1. WMo6 (C2/m): PBE density of states within about 0.2 eV of the Fermi level 0.615 states/eV per atom
2. wurtzite ZnSe: PBE lattice constant a 4.050 Å, lattice constant c 6.652 Å, density 5.073 g/cm³, mean distance to the nearest neighbour 2.483 Å, shortest distance between two atoms 2.483 Å [expt.: a = 3.98, c = 6.53 Å (wurtzite), density = 5.266 g/cm³ (wurtzite)]
3. ZnO (I4/mmm), Fe substituting for Zn, under -0.8% of biaxial strain in the (001) plane, 6.25% Fe: PBEsol (remark: doubtful: the moment doesn't fit the electron count, so bands are partly filled on this k-mesh) net spin moment of the cell 4.332 μB, largest spin moment on one atom 3.659 μB
4. InBAsBi (R3m), (11-20) surface, 6.2 Å film: PBE (remark: doubtful) density of states within about 0.2 eV of the Fermi level 0.298 states/eV per atom
5. TaVC (P3m1): PBE volume 12.5 Å³ per atom
6. MgZn2O3 (I-4m2), Cu substituting for Mg, 1 in 5: PBEsol net spin moment of the cell 1 μB, largest spin moment on one atom 0.558 μB
7. CdZn4SSe4 (Imm2), (100) surface, 8.0 Å film: RPBE ionization potential 5.70 eV
8. Al4PAs2Sb (P-42m), neutral As-on-Sb antisite, 64-atom cell, from the pure elements: LDA formation energy -0.86 eV